Simulation summary

Calculations on Hf on Y's site next to interstitial O in cubic Y2O3 in Ia-3 (charge +1, on the Y site with 6 O at 2.25 to 2.33 Å, atom: Y with 7 O at 2.24 to 2.51 Å, 2.5 Å from the defect) with r2SCAN ΔSCF (remark: such values missed their lab check, which had only other elements) yield an yttrium 3d core-electron binding energy minus its value at the same site in the defect-free lattice of 0.60 eV, an Y 3d BE shift referenced to the mean over Y sites in the pristine host of 0.57 eV, an Y 3d initial-state CLS vs. the equivalent site in defect-free bulk of 0.62 eV and a final-state relaxation contribution to the Y 3d BE shift from the perfect-lattice value at the same site of -0.02 eV.